Simulation summary

With r²SCAN, we obtain for HoPt3 (Pm-3m, No. 221) a shear modulus of 80 GPa and a Young's modulus (Y) of 212 GPa.
With r²SCAN+rVV10, we obtain for BaTa2S4 (Pbcm, No. 57) a shear modulus of 43 GPa and a Young's modulus (Y) of 112 GPa.
With r²SCAN+rVV10, we obtain for Mg2SnSiAs4 (I-4) a shear modulus of 28 GPa and a Young's modulus (Y) of 73 GPa.
Calculations on LiCu5Pt6O12 (P2/m, No. 10) with r²SCAN yield a shear modulus of 46 GPa and a Young's modulus (Y) of 126 GPa.
With r²SCAN+rVV10, we obtain for CsGaS2-mC16 (C2/c, No. 15) a shear modulus of 9 GPa and a Young's modulus (Y) of 24 GPa.
With r²SCAN, we obtain for Ru3Pt (Pmma, No. 51) a shear modulus of 145 GPa and a Young's modulus (Y) of 377 GPa.
Calculations on In2GaAl14Sb17 (Cm, No. 8) with r²SCAN+rVV10 yield a shear modulus of 31 GPa and a Young's modulus (Y) of 78 GPa.
Calculations on Pt3Hg2Se (I4/mmm, No. 139) with r²SCAN yield a shear modulus of 17 GPa and a Young's modulus (Y) of 46 GPa.